Relaxed structures from a DFT study of Ru at the Σ3 (111)[1-10] symmetric tilt grain boundary in bcc W

They can include metastable forms and reference structures, such as a clean host or a free molecule. Learned potentials proposed many of the starting structures, and made any amorphous part.

A bicrystal and its third vector (RuW119), relaxed in r2SCAN:
120
Lattice="8.9633 0 -0.0004 4.4816 7.7624 -0.0001 -0.0011 0.0001 28.1165" pbc="T T T"
W 2.241 3.879 0
W 6.722 3.879 -0.003
W 4.481 7.76 0
W 8.963 7.76 0
W 4.48 2.584 1.245
W 8.965 2.584 1.245
W 6.722 6.468 1.244
W 11.204 6.466 1.243
W 2.241 1.291 1.997
W 6.722 1.292 1.995
W 4.482 5.172 1.995
W 8.963 5.172 1.995
W 2.241 3.88 2.902
W 6.722 3.878 2.9
W 4.48 7.759 2.902
W 8.964 7.759 2.902
W 4.481 2.584 3.86
W 8.964 2.584 3.86
W 6.722 6.466 3.86
W 11.204 6.466 3.86
W 2.241 1.291 4.747
W 6.722 1.292 4.751
W 4.483 5.171 4.751
W 8.962 5.171 4.751
W 2.241 3.88 5.66
W 6.722 3.878 5.66
W 4.48 7.758 5.66
W 8.965 7.758 5.66
W 4.482 2.585 6.591
W 8.963 2.585 6.591
W 6.722 6.465 6.591
W 11.204 6.466 6.59
W 2.241 1.291 7.484
W 6.722 1.291 7.497
W 4.482 5.172 7.496
W 8.962 5.172 7.496
W 6.722 3.878 8.427
W 11.204 3.885 8.428
W 8.969 7.756 8.428
W 13.439 7.756 8.427
W 4.474 2.58 9.34
W 8.971 2.58 9.34
W 6.722 6.474 9.34
W 11.204 6.466 9.345
W 2.241 1.29 10.171
W 6.722 1.299 10.23
W 4.489 5.167 10.23
W 8.955 5.167 10.23
W 0.016 0.006 11.194
W 4.466 0.006 11.194
W 2.241 3.859 11.194
W 6.722 3.878 11.166
W 4.474 2.58 12.139
W 8.971 2.58 12.139
W 6.722 6.475 12.139
W 11.204 6.465 12.097
Ru 2.24 1.291 12.69
W 6.722 1.29 12.819
W 4.482 5.172 12.819
W 8.962 5.171 12.819
W 6.721 3.878 14.068
W 11.203 3.897 14.084
W 8.979 7.749 14.084
W 13.427 7.749 14.083
W 2.239 1.291 15.146
W 6.72 1.285 15.287
W 4.474 5.175 15.287
W 8.966 5.175 15.287
W 4.463 2.575 16.027
W 8.978 2.575 16.027
W 6.72 6.485 16.027
W 11.202 6.466 16.057
W 0.009 0.003 16.933
W 4.468 0.003 16.933
W 2.238 3.865 16.933
W 6.72 3.878 16.938
W 2.238 1.291 17.867
W 6.72 1.293 17.898
W 4.481 5.171 17.898
W 8.959 5.171 17.898
W 4.477 2.583 18.781
W 8.964 2.583 18.781
W 6.72 6.469 18.781
W 11.202 6.466 18.784
W 2.238 3.877 19.691
W 6.72 3.878 19.691
W 4.48 7.76 19.69
W 8.96 7.76 19.69
W 2.238 1.291 20.616
W 6.72 1.291 20.624
W 4.479 5.172 20.624
W 8.961 5.172 20.624
W 4.479 2.584 21.525
W 8.961 2.584 21.525
W 6.72 6.466 21.525
W 11.202 6.466 21.53
W 2.238 3.877 22.458
W 6.72 3.878 22.458
W 4.48 7.76 22.458
W 8.96 7.76 22.458
W 2.238 1.291 23.367
W 6.72 1.291 23.368
W 4.48 5.172 23.368
W 8.96 5.172 23.368
W 4.479 2.584 24.255
W 8.961 2.584 24.255
W 6.72 6.466 24.255
W 11.202 6.466 24.253
W 2.238 3.878 25.217
W 6.72 3.879 25.215
W 4.479 7.76 25.217
W 8.961 7.76 25.217
W 2.238 1.291 26.117
W 6.72 1.291 26.116
W 4.479 5.172 26.116
W 8.961 5.172 26.116
W 4.48 2.586 26.874
W 8.96 2.585 26.874
W 6.72 6.465 26.874
W 11.202 6.466 26.873

A bicrystal and its third vector (RuW59), relaxed in r2SCAN:
60
Lattice="4.4816 0 -0.0004 0 7.7624 -0.0001 -0.0026 -0.0005 28.0542" pbc="T T T"
W 0.001 0.001 0.004
W 2.242 3.881 0.001
W 4.48 2.593 1.247
W 2.24 6.477 1.246
W 2.24 1.301 1.991
W 4.48 5.181 1.99
W 4.48 0.006 2.903
W 2.239 3.89 2.902
W 4.48 2.593 3.857
W 2.24 6.476 3.858
W 2.239 1.303 4.75
W 4.48 5.181 4.753
W 4.48 0.006 5.659
W 2.239 3.89 5.66
W 4.48 2.596 6.594
W 2.239 6.475 6.592
W 2.239 1.301 7.485
W 4.48 5.181 7.497
W 4.48 0 8.428
W 2.239 3.895 8.43
W 4.48 2.586 9.34
W 2.239 6.484 9.345
W 2.24 1.31 10.177
W -0.001 5.172 10.237
W -0.001 0.028 11.196
W 2.239 3.867 11.178
W 2.24 6.491 12.149
W -0.001 2.579 12.226
Ru 2.24 1.297 12.67
W -0.001 5.191 12.796
W 2.239 3.895 14.059
W -0.002 7.74 14.056
W 2.239 1.28 15.109
W -0.002 5.168 15.245
W -0.002 2.56 15.969
W 2.239 6.482 15.995
W -0.002 0 16.871
W 2.239 3.863 16.877
W 2.239 1.288 17.813
W -0.002 5.164 17.847
W -0.002 2.575 18.721
W 2.239 6.464 18.726
W 2.239 3.872 19.633
W -0.002 7.755 19.632
W 2.239 1.285 20.558
W -0.002 5.166 20.568
W -0.002 2.578 21.466
W 2.239 6.462 21.471
W 2.239 3.872 22.401
W -0.002 7.755 22.399
W 2.239 1.286 23.31
W -0.002 5.167 23.311
W -0.002 2.579 24.196
W 2.239 6.462 24.195
W 2.239 3.874 25.157
W -0.002 7.755 25.158
W 2.239 1.287 26.056
W -0.002 5.168 26.057
W -0.002 2.581 26.814
W 2.239 6.461 26.814

A bicrystal and its third vector (RuW29), relaxed in r2SCAN:
30
Lattice="4.4816 0 -0.0006 2.2408 3.8812 0.0004 -0.004 0.0049 27.9204" pbc="T T T"
W 0 0 0.002
W 4.478 2.594 1.241
W 2.238 1.3 1.991
W 4.478 0.006 2.896
W 4.478 2.593 3.852
W 2.237 1.3 4.74
W 4.478 0.006 5.658
W 4.478 2.594 6.586
W 2.237 1.3 7.482
W 4.478 0.007 8.429
W 4.478 2.594 9.312
W 2.237 1.3 10.173
W 4.477 0.005 11.175
Ru 2.235 1.296 12.583
W 4.476 2.59 12.627
W 4.476 0.003 13.977
W 2.235 1.298 14.989
W 4.476 2.591 15.848
W 4.476 0.004 16.737
W 2.235 1.297 17.686
W 4.476 2.591 18.586
W 4.476 0.003 19.497
W 2.235 1.297 20.421
W 4.476 2.591 21.332
W 6.717 3.884 22.26
W 2.235 1.297 23.175
W 4.476 2.591 24.058
W 6.717 3.885 25.019
W 2.235 1.298 25.913
W 4.476 2.591 26.673
